DFT results

Formula & Theory & Shortest nearest-neighbour distance across the interface [angstrom] & Dipole potential step across the interface [eV] \\
\hline
hexagonal SrAg$_{5}$(0001)/orthorhombic SrZnO$_{2}$(001) stack & r2SCAN+rVV10 & 2.34 & 0.534 \\